strontium magnesium neptunium oxide (Sr2MgNpO6) in P2_1/c was studied in r2SCAN shifted to the HSE06 gap, where its refractive index at long wavelengths equals 1.96, its electronic permittivity equals 3.83, its refractive index at 589 nm equals 2.00, its birefringence at long wavelengths equals 0.012, its birefringence at 589 nm equals 0.013 and its Abbe number equals 35.
Within r2SCAN+rVV10 shifted to the HSE06 gap, rubidium sodium bismuth bromide (Rb2NaBiBr6) in P2_1/c is found to have a refractive index at long wavelengths of 1.92, an electronic permittivity of 3.68, a refractive index at 589 nm of 1.99, a birefringence at long wavelengths of 0.009, a birefringence at 589 nm of 0.009 and a Abbe number of 16.
rubidium beryllium phosphide (RbBe4P3) in P4/mmm was studied in r2SCAN shifted to the HSE06 gap, where its refractive index at long wavelengths equals 2.75, its electronic permittivity equals 7.59, its refractive index at 589 nm equals 2.89, its birefringence at long wavelengths equals 0.118, its birefringence at 589 nm equals 0.020 and its onset of direct absorption at 1 per μm equals 1.62 eV.
mercury fluoride (HgF) in I4/mmm was studied in r2SCAN+rVV10 shifted to the HSE06 gap, where its refractive index at long wavelengths equals 2.14, its electronic permittivity equals 4.60, its refractive index at 589 nm equals 2.24, its birefringence at long wavelengths equals 0.376, its birefringence at 589 nm equals 0.459 and its onset of direct absorption at 1 per μm equals 3.64 eV.
YSmO2Br2 in P4mm was studied in r2SCAN+rVV10 shifted to the HSE06 gap, where its refractive index at long wavelengths equals 2.00, its electronic permittivity equals 4.01, its refractive index at 589 nm equals 2.04, its birefringence at long wavelengths equals 0.087, its birefringence at 589 nm equals 0.092 and its Abbe number equals 37.
the Ba-Ca-Bi compound Ba2Ca2Bi3 in C2/m was studied in r2SCAN+rVV10 shifted to the HSE06 gap, where its refractive index at long wavelengths equals 3.11, its electronic permittivity equals 9.69, its refractive index at 589 nm equals 3.83, its birefringence at long wavelengths equals 0.392, its birefringence at 589 nm equals 0.273 and its onset of direct absorption at 1 per μm equals 1.13 eV.
C16H12F5NO2 in P2_1 was studied in r2SCAN+rVV10 shifted to the HSE06 gap, where its refractive index at long wavelengths equals 1.72, its electronic permittivity equals 2.95, its refractive index at 589 nm equals 1.76, its birefringence at long wavelengths equals 0.209, its birefringence at 589 nm equals 0.242 and its Abbe number equals 21.
Ag2K2GeSe4 in Fddd was studied in r2SCAN+rVV10 shifted to the HSE06 gap, where its refractive index at long wavelengths equals 2.43, its electronic permittivity equals 5.91, its refractive index at 589 nm equals 2.69, its birefringence at long wavelengths equals 0.074, its birefringence at 589 nm equals 0.236 and its onset of direct absorption at 1 per μm equals 2.30 eV.
TlSCN in Pbcm was studied in r2SCAN shifted to the HSE06 gap, where its refractive index at long wavelengths equals 2.19, its electronic permittivity equals 4.82, its refractive index at 589 nm equals 2.31, its birefringence at long wavelengths equals 0.311, its birefringence at 589 nm equals 0.354 and its Abbe number equals 13.
Within r2SCAN shifted to the HSE06 gap, KNa4H5 in C2/m is found to have a refractive index at long wavelengths of 1.64, an electronic permittivity of 2.70, a refractive index at 589 nm of 1.69, a birefringence at long wavelengths of 0.004, a birefringence at 589 nm of 0.006 and a Abbe number of 18.
Within r2SCAN+U shifted to the HSE06 gap, FeTlP3O9 in P1 is found to have a refractive index at long wavelengths of 1.62, an electronic permittivity of 2.63, a refractive index at 589 nm of 1.64, a birefringence at long wavelengths of 0.005, a birefringence at 589 nm of 0.005 and a Abbe number of 48.
Within r2SCAN+rVV10 shifted to the HSE06 gap, C10H8CdN6Se2 in P2_1/c is found to have a refractive index at long wavelengths of 1.86, an electronic permittivity of 3.46, a refractive index at 589 nm of 1.91, a birefringence at long wavelengths of 0.379, a birefringence at 589 nm of 0.418 and a Abbe number of 22.
Within r2SCAN shifted to the HSE06 gap, lithium calcium americium oxide (Li6CaAmO6) in P-31c is found to have a refractive index at long wavelengths of 1.82, an electronic permittivity of 3.30, a refractive index at 589 nm of 1.87, a birefringence at long wavelengths of 0.052, a birefringence at 589 nm of 0.073 and an onset of direct absorption at 1 per μm of 2.59 eV.
strontium neptunium nitride (Sr2Np2N5) in Ima2 was studied in r2SCAN shifted to the HSE06 gap, where its refractive index at long wavelengths equals 2.96, its electronic permittivity equals 8.78, its refractive index at 589 nm equals 3.70, its birefringence at long wavelengths equals 0.139, its birefringence at 589 nm equals 0.284 and its onset of direct absorption at 1 per μm equals 1.82 eV.
Within r2SCAN+rVV10 shifted to the HSE06 gap, PuIBrCl in Imm2 is found to have a refractive index at long wavelengths of 1.88, an electronic permittivity of 3.54, a refractive index at 589 nm of 1.93, a birefringence at long wavelengths of 0.143, a birefringence at 589 nm of 0.170 and a Abbe number of 23.
silver bismuth ruthenium oxide (AgBi2RuO6) in R3 was studied in r2SCAN shifted to the HSE06 gap, where its refractive index at long wavelengths equals 2.97, its electronic permittivity equals 8.82, its refractive index at 589 nm equals 3.62, its birefringence at long wavelengths equals 0.300, its birefringence at 589 nm equals 1.085 and its onset of direct absorption at 1 per μm equals 1.76 eV.
NaRhBr4 in C2/m was studied in r2SCAN+rVV10 shifted to the HSE06 gap, where its refractive index at long wavelengths equals 2.27, its electronic permittivity equals 5.14, its refractive index at 589 nm equals 2.49, its birefringence at long wavelengths equals 0.146, its birefringence at 589 nm equals 0.163 and its onset of direct absorption at 1 per μm equals 2.60 eV.
gallium uranium bromide (Ga2UBr8) in C2/m was studied in r2SCAN+rVV10 shifted to the HSE06 gap, where its refractive index at long wavelengths equals 1.92, its electronic permittivity equals 3.70, its refractive index at 589 nm equals 1.99, its birefringence at long wavelengths equals 0.137, its birefringence at 589 nm equals 0.166 and its onset of direct absorption at 1 per μm equals 3.16 eV.
Within r2SCAN+rVV10 shifted to the HSE06 gap, PuCs2I2Cl4 in I4/mmm is found to have a refractive index at long wavelengths of 1.87, an electronic permittivity of 3.51, a refractive index at 589 nm of 1.96, a birefringence at long wavelengths of 0.120, a birefringence at 589 nm of 0.174 and an onset of direct absorption at 1 per μm of 2.73 eV.
Within r2SCAN shifted to the HSE06 gap, barium hafnium titanium sulfide (Ba2HfTiS6) in Fm-3m is found to have a refractive index at long wavelengths of 3.18, an electronic permittivity of 10.1, a refractive index at 589 nm of 3.36, an onset of direct absorption at 1 per μm of 1.21 eV, a calculated onset above band gap of 0.41 eV and an onset of direct absorption at 10 per μm of 1.59 eV.
Zn7Sb2O12 in C2/c was studied in r2SCAN shifted to the HSE06 gap, where its refractive index at long wavelengths equals 1.93, its electronic permittivity equals 3.73, its refractive index at 589 nm equals 1.97, its birefringence at long wavelengths equals 0.031, its birefringence at 589 nm equals 0.033 and its onset of direct absorption at 1 per μm equals 3.56 eV.
Within r2SCAN+rVV10 shifted to the HSE06 gap, C16H15FN4O in P-1 is found to have a refractive index at long wavelengths of 1.84, an electronic permittivity of 3.39, a refractive index at 589 nm of 1.91, a birefringence at long wavelengths of 0.423, a birefringence at 589 nm of 0.504 and a Abbe number of 15.
cesium manganese indium fluoride (CsMnInF6) in Imma was studied in r2SCAN+U shifted to the HSE06 gap, where its refractive index at long wavelengths equals 1.47, its electronic permittivity equals 2.15, its refractive index at 589 nm equals 1.48, its birefringence at long wavelengths equals 0.007, its birefringence at 589 nm equals 0.008 and its Abbe number equals 53.
CoSr2PN in P2_1/m was studied in r2SCAN shifted to the HSE06 gap, where its refractive index at long wavelengths equals 2.84, its electronic permittivity equals 8.07, its refractive index at 589 nm equals 3.94, its birefringence at long wavelengths equals 0.952, its birefringence at 589 nm equals 2.588 and its onset of direct absorption at 1 per μm equals 2.07 eV.
Nd4O4Se3 in Amm2 was studied in r2SCAN shifted to the HSE06 gap, where its refractive index at long wavelengths equals 2.63, its electronic permittivity equals 6.92, its refractive index at 589 nm equals 3.17, its birefringence at long wavelengths equals 1.022, its birefringence at 589 nm equals 2.071 and its onset of direct absorption at 1 per μm equals 2.37 eV.
Within r2SCAN+rVV10 shifted to the HSE06 gap, WMo3Se2S6 in P-6m2 is found to have a refractive index at long wavelengths of 3.51, an electronic permittivity of 12.3, a refractive index at 589 nm of 4.26, a birefringence at long wavelengths of 0.780, a birefringence at 589 nm of 1.434 and an onset of direct absorption at 1 per μm of 1.90 eV.
Within r2SCAN shifted to the HSE06 gap, gold aluminum sulfide (AuAl5S8) in F-43m is found to have a refractive index at long wavelengths of 2.54, an electronic permittivity of 6.43, a refractive index at 589 nm of 2.71, an onset of direct absorption at 1 per μm of 2.36 eV, a calculated onset above band gap of 0.29 eV and an onset of direct absorption at 10 per μm of 3.83 eV.
PaRaO2N in P4/mmm was studied in r2SCAN shifted to the HSE06 gap, where its refractive index at long wavelengths equals 2.23, its electronic permittivity equals 4.97, its refractive index at 589 nm equals 2.30, its birefringence at long wavelengths equals 0.280, its birefringence at 589 nm equals 0.319 and its Abbe number equals 24.
Within r2SCAN+rVV10 shifted to the HSE06 gap, Ge3Te2Se in P3m1 is found to have a refractive index at long wavelengths of 5.57, an electronic permittivity of 31.0, a refractive index at 589 nm of 5.85, a birefringence at long wavelengths of 0.476, a birefringence at 589 nm of 0.433 and an onset of direct absorption at 1 per μm of 0.94 eV.
Within r2SCAN+rVV10 shifted to the HSE06 gap, C2H12F6N2Si in C2/c is found to have a refractive index at long wavelengths of 1.39, an electronic permittivity of 1.93, a refractive index at 589 nm of 1.40, a birefringence at long wavelengths of 0.007, a birefringence at 589 nm of 0.007 and a Abbe number of 110.
strontium bismuth copper sulfide (SrBiCuS3) in P2_1/m was studied in r2SCAN shifted to the HSE06 gap, where its refractive index at long wavelengths equals 2.71, its electronic permittivity equals 7.36, its refractive index at 589 nm equals 2.97, its birefringence at long wavelengths equals 0.133, its birefringence at 589 nm equals 0.217 and its onset of direct absorption at 1 per μm equals 2.33 eV.
thallium uranium oxide (Tl2UO4) in I4/mmm was studied in r2SCAN shifted to the HSE06 gap + spin-orbit coupling, where its refractive index at long wavelengths equals 2.21, its electronic permittivity equals 4.87, its refractive index at 589 nm equals 2.29, its birefringence at long wavelengths equals 0.084, its birefringence at 589 nm equals 0.080 and its Abbe number equals 20.